| compound | system | method | remark | Voronoi spin population of the atom [electrons] |
|---|---|---|---|---|
| cubic indium oxide | complex formed by Zr incorporated on the In sublattice and an In vacancy, charge -1, spin 1/2, on the In site with 6 O at a mean 2.18 Å and the In site with 6 O at a mean 2.19 Å, about C1 symmetry, nucleus: Zr with 6 O at 1.97 to 2.26 Å, part of the defect, 5.37 Å from the atom with the most spin | PBEsol on HSE06 geometries | this charge is never the stable one | 0.000 |